Computed values

When an In atom (neighbours O at 2.08, 2.13, 2.18 and 2.29 Å; H at 1.81 Å; nearest metal In at 3.09 Å; 1.81 Å from the defect) at an O vacancy holding one H (charge +1; as H on metal; the missing O was bonded to 3 In and 1 Zn; nearest metals In at 2.0 Å, In at 2.3 Å, Zn at 2.6 Å, In at 2.7 Å and In at 3.6 Å) in amorphous indium zinc oxide with an atomic In:Zn ratio of 1:3 is calculated with r2SCAN ΔSCF (remark: not checked against measurements; a learned potential made the glass; without the cell's charged background, about 0.2 eV higher per unit of positive charge), the In 3d core-level binding energy shift relative to the In average in the defect-free film is 0.18 eV. We ran rev-vdW-DF2 on the reaction N2H4* → NH2NH* + H* on Mo(110) precovered with 1.8 CH2CHCHCH2 per nm² (1.12 nm² cell) (remark: this method missed its lab check on clean surfaces' barriers; the layer has a lower arrangement that the search missed) and found that its E_TS − E_IS, with the adsorbed reactant as initial state is 0.49 eV, its E_TS − E(separately adsorbed products) is 1.86 eV and its TS energy shift, covered minus clean surface, gas-referenced is 0.25 eV. When an As_O center in cubic O₃SrTi is calculated with r2SCAN with HSE06 band edges (remark: a further charge may be stable; this method missed its lab check), the maximum stable charge state is 7 e. We ran r²SCAN on the Sb_Sn-V_O associate in tetragonal rutile O₂Sn (lowest-energy structure taken separately for each charge) (remark: the pair may not be bound; its two charges lie on unlike sites or axes; not checked against measurements) and found that its transition level ε(3+/+) measured from the VBM is 0.70 eV, its pressure dependence of the (+3/+1) level above E_V, d(E_T − E_V)/dP is 1 meV/GPa and its linear pressure coefficient of E_CBM − ε(+3/+1) is 53 meV/GPa. When an O atom (in a molecule with no bond to the surface; bonded to H and O; donating an H bond to N; one of 2 alike) of intact adsorbed H2O2 on β-Si3N4(0001) with 6.0 NH2 and 6.0 NH per nm² (coverage 0.67 per nm²) is calculated with r2SCAN ΔSCF on r2SCAN+rVV10 geometries (remark: not checked against measurements; less sure, as electrons probably drifted into a level that the hole pulls down), the ΔE_B(O 1s) relative to gas-phase H₂O₂ (O bonded to H and O) is -4.14 eV and the final-state effect on the O 1s CLS relative to gaseous H₂O₂ (O bonded to H and O) is -2.21 eV. We ran HSE06 on interstitial O near the interface of amorphous ZrO2 on amorphous Al2O3 (0.2 Å into the amorphous Al2O3 from interface 2, bonded to 1 Al + 1 O + 2 Zr at charge 0, bonded to 1 Al + 2 Zr at charge -2) (remark: one site in one model; not converged with the cell's size; this method missed its lab check) and found that its 0/-2 trap level above the valence band edge of amorphous ZrO₂ is 2.09 eV, its E_CBM(a-ZrO₂) − ε(0/-2) is 2.97 eV, its 0/-2 trap level above the valence band edge of amorphous Al₂O₃ is 1.70 eV and its E_CBM(a-Al₂O₃) − ε(0/-2) is 3.74 eV. We ran rev-vdW-DF2 on the reaction Ir(EtCp)(chd)* + O* → Ir(chd)* + cyclo[C(CH2CH3)(O)CHCHCHCH]* on Ir(111) precovered with 5.0 O per nm² (1.61 nm² cell, chd: 1,3-cyclohexadiene) (remark: this method missed its lab check on clean surfaces' barriers; an adsorbed state may be short-lived; the path may rise further; only an estimate, as no saddle converged) and found that its activation energy E_a (reference: reactants adsorbed separately) is 1.14 eV. We ran r²SCAN on P63mc 4H-SiC with 2.78% Se occupancy of the Si sublattice (1.3×10²¹ cm⁻³) (dopants: neutral and periodic, site: quasi-cubic, neighbors: 4 C, lattice: undoped r2SCAN, site symmetry: 3m, SOC: off) (remark: not checked against measurements; another form is close in energy, and other methods may prefer it; one dopant per cell can't show mixed charge states) and found that its host-band free-carrier density normalised to the dopant density is 0.00.